In<sub>4</sub>AuNi<sub>3</sub> (Im-3m) by MACE-MPA-0 (machine-learned potential) (remark: without LO-TO splitting) -> highest Γ-point phonon frequency 184 1/cm